the aqueous cleavage of the Si-O bond of Si(OH)3-OGa(OH)2(H2O) (a cluster model of a silicate of Ga) by HF with H3O⁺ (3 further explicit waters, etchant at 1 mol/L, its parts already together, associative path) was studied in LC-ωPBE-D3(BJ)/SMD//B3LYP-D4 (remark: this method missed its lab check; includes the metal's uptake of water; the metal may hold too few waters; forms with a further bridge, which can be much lower, were left out), where its G(INT3, adduct) − G(separated reactants) at 25 °C equals 4.5 kJ mol⁻¹, its G_rel of the 4th intermediate (adduct, 25 °C, separated reactants as reference) equals -10.8 kJ mol⁻¹, its free energy of TS5 (Si-O bond breaking) at 25 °C with respect to the separated reactants equals 6.2 kJ mol⁻¹ and its Gibbs free energy of the product complex relative to the separated reactants at 25 °C equals -21.0 kJ mol⁻¹.
the aqueous etching reaction in which HF acts with H3PO4 to split the Si–N bond of SiF3-NHSiH3 (a model cluster for Si3N4) (3 further explicit waters, etchant at 1 mol/L, its parts already together, associative path) was studied in ωB97M-V/SMD//B3LYP-D4 (remark: this method missed its lab check), where its G(INT3, adduct) − G(separated reactants) at 25 °C equals -47.7 kJ mol⁻¹ and its Gibbs free energy of the product complex relative to the separated reactants at 25 °C equals -54.2 kJ mol⁻¹.
the aqueous reaction of H3PO4 with Si(NH2)2F–NHSiH3 (a molecular model of silicon nitride) to cleave the Si–N linkage (4 further explicit waters, etchant at 1 mol/L, associative path) was studied in LC-ωPBE-D3(BJ)/SMD//B3LYP-D4 (remark: this method missed its lab check), where its G(INT3, adduct) − G(separated reactants) at 25 °C equals -67.0 kJ mol⁻¹, its G_rel of the 4th intermediate (adduct, 25 °C, separated reactants as reference) equals -70.0 kJ mol⁻¹, its ΔG(TS5) vs. separated reactants (2 H transfers, 25 °C) equals -62.2 kJ mol⁻¹, its free-energy difference at 25 °C (fifth intermediate, an adduct, minus separated reactants) equals -102.4 kJ mol⁻¹, its TS6 Gibbs energy vs. free reactants (Si-N bond rupture, 25 °C) equals -58.5 kJ mol⁻¹ and its Gibbs free energy of the product complex relative to the separated reactants at 25 °C equals -101.0 kJ mol⁻¹.
aqueous-phase acidic hydrolysis of the silicon–nitrogen bond by H3O⁺ in silicon nitride modeled as the Si(NH2)2(OH)-NHSiH3 cluster (3 further explicit waters, etchant at 1 mol/L, associative path) was studied in ωB97M-V/SMD//B3LYP-D4 (remark: this method missed its lab check), where its G(INT3, adduct) − G(separated reactants) at 25 °C equals -26.0 kJ mol⁻¹, its ΔG(isolated reactants → TS4 with 2 H transfers) at 25 °C equals -3.8 kJ mol⁻¹, its G_rel of the 4th intermediate (adduct, 25 °C, separated reactants as reference) equals -72.9 kJ mol⁻¹, its free energy of TS5 (Si-N bond breaking) at 25 °C with respect to the separated reactants equals -51.3 kJ mol⁻¹ and its Gibbs free energy of the product complex relative to the separated reactants at 25 °C equals -102.9 kJ mol⁻¹.